According to rev-vdW-DF2, the band of the antisymmetric Si-C stretch of CH3 bonded to Si (mixed with the rock of CH3 bonded to Si; skeletal bend at Si bonded to two C, N and O; one mode per cell) at the reacting site before the step O-H* + O-SiMe2(NMe2)* → (O)2SiMe2* + HNMe2 (earlier: SiMe2(NMe2)2 binds at O-H and loses NMe2 as HNMe2) on amorphous InGaZnO4 with 6.9 OH per nm² (1.2 nm² cell) (remark: such values missed their lab check in r2SCAN+rVV10; one small patch, and a learned potential made the glass) has a harmonic normal-mode frequency of 780 cm-1.
According to rev-vdW-DF2, the band of the Si-O stretch of OH bonded to Si (mixed with the bend of OH bonded to Si; motion of the slab's own bonds; the higher in wavenumber of 2 such; 5 modes per cell) at the reacting site after the step O-MoOCl3* + H → O-MoOCl2* + HCl (earlier: MoOCl4 binds at O-H and loses Cl as HCl) on hydroxylated α-cristobalite SiO2(101) (single silanols, 4.9 OH/nm²) (cell area 1.6 nm²) (remark: such values missed their lab check in r2SCAN+rVV10; the product may have lower forms) has an intensity-weighted average harmonic wavenumber of 945 cm-1.
According to PBEsol at r2SCAN's lattice, a N–N defect pair (N_O–N_O) in periclase (MgO) (charge +3, C2v symmetry, local vibrational mode: the highest of 2, mainly a stretch of N-N) (remark: its lab check passed, but had no case like this) has a mode frequency (harmonic) of 1777 cm-1.
At the DFT (PBEsol) level, the band of the bend of GeH bonded to Ge and two Si (2 modes per cell) at the reacting site after the step O-H* + SiMe3(NMe2) → O-SiMe3* + HNMe2 on Si0.5Ge0.5(100), with OH on each dimer's Si and H on its Ge, on alternate sides of the row (1.2 nm² cell) (remark: one random arrangement of the alloy; the product may have lower forms) shows an intensity-weighted average harmonic wavenumber of 550 cm-1.
According to DFT (PBEsol), the band of the bend of OH bonded to two Al (the highest in wavenumber of 4 such; one mode per cell) at the reacting site before the step Ru(chd)(CO)3 → Ru(chd)(CO)2* + CO (chd = 1,3-cyclohexadiene) on hydroxylated α-Al2O3(0001), with 15.3 bridging OH per nm² (1.4 nm² cell) (remark: such values missed their lab check in r2SCAN+rVV10) has a harmonic normal-mode frequency of 960 cm-1.
According to DFT (PBEsol), the band of the C-C stretch of CH bonded to two C and Ru (mixed with the bend of CH bonded to two C and Ru; the highest in wavenumber of 3 such; 3 modes per cell) at the reacting site after the step RuCp2 → C10H9Ru* + H* (RuCp2 dissociates at a C-H bond of a ring) on Ru(0001), with a quarter layer of O in hcp hollows (2×2) (1.0 nm² cell) (remark: such values missed their lab check in r2SCAN+rVV10; the product may have lower forms) has an intensity-weighted average harmonic wavenumber of 1357 cm-1.
According to HSE06 at r2SCAN's lattice, a Ti–H defect pair (Ti_Al–H_i) in wurtzite AlN (charge -1, Cs symmetry, local vibrational mode: the 3rd highest of 3) has a mode frequency (harmonic) of 1238 cm-1.
At the DFT (PBEsol) level, the band of the Hf-Cl stretch of Cl bonded to Hf and Ti (2 modes per cell) at the reacting site after the step HfCl4 → HfCl3* + Cl* on bare TiN(100) (1.2 nm² cell) (remark: such values missed their lab check in r2SCAN+rVV10; the product may have lower forms; less sure, as it couples to atoms that were held) shows an intensity-weighted average harmonic wavenumber of 343 cm-1.
At the rev-vdW-DF2 level, the band of the bend of NH bonded to two Si (mixed with the antisymmetric Si-N stretch of NH bonded to two Si; the 2nd highest in wavenumber of 3 such; 3 modes per cell) on Si3N4 (amorphous, surface NH2: 4.3 nm⁻², surface NH: 4.3 nm⁻²) (cell area 1.2 nm²) (remark: such values missed their lab check in r2SCAN+rVV10; one small patch, and a learned potential made the glass) shows an intensity-weighted average harmonic wavenumber of 1078 cm-1.
At the DFT (PBEsol) level, the band of the torsion of OH bonded to Hf (mixed with the antisymmetric Hf-O stretch of OH bonded to two Hf; the lower in wavenumber of 2 such; one mode per cell) on a-HfO2 with 6.7 surface OH sites per nm² (cell area 1.2 nm²) (remark: such values missed their lab check in r2SCAN+rVV10; one small patch, and a learned potential made the glass; less sure, as it couples to atoms that were held) shows a harmonic normal-mode frequency of 372 cm-1.
At the HSE06 at r2SCAN's lattice level, Nb on Zr's site next to interstitial H in monoclinic ZrO2 in P21/c (charge +1, C1 symmetry, local vibrational mode: the highest of 2, mainly a stretch of O-H) shows a mode frequency (harmonic) of 3546 cm-1.
At the DFT (PBEsol) level, the band of the rock of AsH2 bonded to Ge (mixed with the wag of AsH2 bonded to Ge; one mode per cell) at the reacting site after the step AsH3(g) → AsH2* + H* (at two bonded surface atoms (bare Ge and bare Ge)) on Si(110) surface with all other sites capped by H (cell area 1.3 nm²) (remark: the product may have lower forms) shows a harmonic normal-mode frequency of 588 cm-1.
At the DFT (r2SCAN) level, a Mo–H defect pair (Mo_W–H_i) in 2H-WSe2 (2H polytype, at the measured lattice, charge 0, C2v symmetry, local vibrational mode: the highest of 3) shows a mode frequency (harmonic) of 1327 cm-1, a harmonic vibrational frequency (72-site supercell, single k-point) of 1304 cm-1 and a harmonic vibrational frequency of the deuterated defect (H → D) of 941 cm-1.
At the HSE06 at r2SCAN's lattice level, a Ge–Si defect pair (Ge_Y–Si_Y) in C-type Y2O3 (charge -2, C1 symmetry, local vibrational mode: the highest of 3, mainly a stretch of O-Si) (remark: its lab check passed, but had no case like this) shows a mode frequency (harmonic) of 868 cm-1.
According to RPBE, N on Ge's site next to interstitial O in diamond-cubic Ge in Fd-3m (at the measured lattice, charge +1, Cs symmetry, local vibrational mode: the highest of 5, an asymmetric Ge-O-Ge stretch) has a harmonic vibrational frequency (64-site supercell, single k-point) of 796 cm-1.
At the r2SCAN+rVV10 level, the band of the rock of CH3 bonded to Si (mixed with the antisymmetric Si-C stretch of CH3 bonded to Si; Si-C stretch of CH3 bonded to Si; the 3rd highest in wavenumber of 3 such; 2 modes per cell) at the reacting site after the step O-H* + SiMe3(NMe2) → O-SiMe3* + HNMe2 on 4H-SiC(0001) with 1 ML of OH atop the surface Si atoms (cell area 1.0 nm²) (remark: an idealized termination; the product may have lower forms) shows an intensity-weighted average harmonic wavenumber of 664 cm-1 and a harmonic freq. (deuterated, H → D) of 517 cm-1.
At the r2SCAN+rVV10 level, the band of the antisymmetric deformation of CH3 bonded to two Rh (the lower in wavenumber of 2 such; one mode per cell) at the reacting site before the step Me* + H* → CH4 (earlier: CH4 dissociates at a bond to H) on bare Rh(111) (1.0 nm² cell) (remark: such values missed their lab check in r2SCAN+rVV10) shows a harmonic normal-mode frequency of 1247 cm-1 and a harmonic freq. (deuterated, H → D) of 903 cm-1.
According to DFT (r2SCAN), an As–C defect pair (As_Ga–C_As) in ZB GaAs (charge +1, C3v symmetry, local vibrational mode: the 2nd highest of 2, mainly a stretch of As-C) has a mode frequency (harmonic) of 494 cm-1, a harmonic vibrational frequency (64-site supercell, single k-point) of 474 cm-1 and a harmonic vibrational wavenumber after ¹²C → ¹³C isotopic substitution of the defect's C of 475 cm-1.
According to DFT (PBEsol), the band of the bend of OH bonded to Hf and two La (the 4th highest in wavenumber of 4 such; one mode per cell) at the reacting site after the step O-HfCl3* + H2O → O-HfCl2(OH)* + HCl (earlier: HfCl4 binds at O-H and loses Cl as HCl) on hydroxyl-terminated hexagonal La2O3(0001) with a surface OH density of 10.0 nm⁻² (cell area 1.2 nm²) (remark: such values missed their lab check in r2SCAN+rVV10; one of several forms of this termination; the product may have lower forms; less sure, as it couples to atoms that were held) has a harmonic normal-mode frequency of 568 cm-1.
At the DFT (r2SCAN) level, Si on Ga's site next to Ti on Ga's site in beta-Ga2O3 in C2/m (charge +1, at a 4-fold site of Ga and a 6-fold site of Ga, Cs symmetry, local vibrational mode: the highest of 4) (remark: its lab check passed, but had no case like this) shows a mode frequency (harmonic) of 893 cm-1 and a harmonic frequency with the defect's ²⁸Si replaced by ³⁰Si of 881 cm-1.
At the r2SCAN+rVV10 level, the band of the bend of CH bonded to three C (mixed with the motion of the slab's own bonds; 10 modes per cell) at the reacting site before the step C-H* + Hf(NMe2)4 → C-Hf(NMe2)3* + HNMe2 on hydrogen-terminated diamond (111) surface with one H on each surface C (cell area 0.9 nm²) shows an intensity-weighted average harmonic wavenumber of 1252 cm-1 and a harmonic freq. (deuterated, H → D) of 1041 cm-1.
At the DFT (PBEsol) level, the band of the symmetric Si-C stretch of CH3 bonded to Mo and Si (one mode per cell) at the reacting site before the step F* + SiMe3* → SiMe3F (earlier: SiMe3F dissociates at its bond to F) on clean Mo(110) (cell area 1.1 nm²) (remark: such values missed their lab check in r2SCAN+rVV10) shows a harmonic normal-mode frequency of 584 cm-1.
According to RPBE at r2SCAN's lattice, a Be–F defect pair (Be_Ga–F_N) in alpha-GaN (charge -1, C1 but nearly Cs symmetry, local vibrational mode: the highest of 4) (remark: may lie within the host's longitudinal optical band) has a mode frequency (harmonic) of 740 cm-1.
According to DFT (PBEsol), a N–vacancy defect pair (N_S–V_S) in tungstenite (WS2) in P63/mmc (2H polytype, at the measured lattice, charge +1, C3v symmetry, local vibrational mode: the 2nd highest of 2) has a mode frequency (harmonic) of 502 cm-1.